Simulation summary

crystal; system; theory; remark; initial-state O 1s core-level binding energy shift relative to the O average in the defect-free film [eV]; O 1s binding energy shift without final-state effects, relative to the same atom in the absence of the defect [eV]
non-crystalline InGaZnO₄; "O atom (bonded to 1 In, 1 Ga and 2 Zn; 3.41 Å from the defect) at an O vacancy holding one H (charge +1; as H on metal; the missing O was bonded to 1 In, 1 Ga and 2 Zn; nearest metals Zn at 2.1 Å, Ga at 2.1 Å, In at 2.1 Å, Zn at 2.3 Å and Zn at 3.3 Å)"; r²SCAN; "not checked against measurements; a learned potential made the glass; without the cell's charged background, about 0.2 eV higher per unit of positive charge; with the core hole its sign may differ"; 0.14; 0.01